DFT results

[PBEsol] NbCrCo (Imma): min. optical phonon freq. at Γ (imag. as negative) = 119.6 cm⁻¹
[r2SCAN] CdZrPbO5 (P-1): min. optical phonon freq. at Γ (imag. as negative) = 55.35 cm⁻¹, relative permittivity ε_r (electronic contribution, averaged over directions) = 5.258, mean long-wavelength refractive index = 2.293
[r2SCAN] HfTa2C3 (P-3m1): min. optical phonon freq. at Γ (imag. as negative) = 85.08 cm⁻¹
[PET-OMat-S+D3(BJ) (machine-learned potential)] Cd2Zn3SSe4 (R3m): min. optical phonon freq. at Γ (imag. as negative) = 26.88 cm⁻¹
[PBEsol] Mg6S5Se (P-3m1): min. optical phonon freq. at Γ (imag. as negative) = 69.62 cm⁻¹
[MACE-MPA-0 (machine-learned potential)] AgAlSnTe4 (I-4): min. optical phonon freq. at Γ (imag. as negative) = 39.66 cm⁻¹
[PBEsol] SnGe7C2 (I-4m2): min. optical phonon freq. at Γ (imag. as negative) = 30.63 cm⁻¹
[HSE06] HfMoN (P4/nmm): min. optical phonon freq. at Γ (imag. as negative) = 125.1 cm⁻¹
[r2SCAN] CsRbAgSb (Ama2), +3% biaxial strain in the (001) plane: min. optical phonon freq. at Γ (imag. as negative) = 29.59 cm⁻¹, relative permittivity ε_r (electronic contribution, averaged over directions) = 5.945, mean long-wavelength refractive index = 2.438
[HSE06] Cd2HgS2Se (P1): min. optical phonon freq. at Γ (imag. as negative) = 26.76 cm⁻¹
[PBEsol] CaBiS2Br (C2/m), +1% biaxial strain in the (010) plane: min. optical phonon freq. at Γ (imag. as negative) = 32.18 cm⁻¹, relative permittivity ε_r (electronic contribution, averaged over directions) = 6.391, mean long-wavelength refractive index = 2.528
[MACE-MPA-0 (machine-learned potential)] NaZnCl3 (R-3), on the lattice of NaMnCl3: min. optical phonon freq. at Γ (imag. as negative) = 43.11 cm⁻¹
[SevenNet-l3i5+D3(BJ) (machine-learned potential)] CaClI (C2/m), +3% uniaxial strain along [001]: min. optical phonon freq. at Γ (imag. as negative) = 37.49 cm⁻¹
[PBEsol] Pb2MgSnTe4 (R3m), +2% biaxial strain in the (11-20) plane: min. optical phonon freq. at Γ (imag. as negative) = 33.25 cm⁻¹
[PBEsol] LaNiAgGa (R3m): min. optical phonon freq. at Γ (imag. as negative) = 96.09 cm⁻¹
[r2SCAN] Hg2Zn3S2Se3 (R3m): min. optical phonon freq. at Γ (imag. as negative) = 18.42 cm⁻¹